Formula; Space group; Functional; Mixing energy relative to RbCsMgCl4 and RbCsMgBr4 in the I4mm structure [meV per atom]
RbCsMgBr3Cl; Imm2; vdW-DF2; -11.32